Simulation summary

crystal, system, method, remark, log10 of the uptake selectivity for Cu(111) over SiO2 (ratio of rates) at 150 °C, log10 of the uptake selectivity for Cu(111) over SiO2 (ratio of rates) at 250 °C
bare Cu(111) versus amorphous SiO2 with 4.1 OH per nm², "initial uptake of tetrakis(ethylmethylamido)hafnium after the inhibitor acetic acid (100 Pa; a full layer wherever it stays), precursor at 10 Pa", transition-state theory on r2SCAN+rVV10 (no better than guessing on published processes), "this method missed its lab check on sticking probabilities; first steps on ideal surfaces, not a film's selectivity; one patch of a glass that a learned potential made; the slab has a lower form; this approach missed its lab check on selectivity; uptake on Cu(111) is rough; uptake on SiO2 is rough", -21.5, -16.7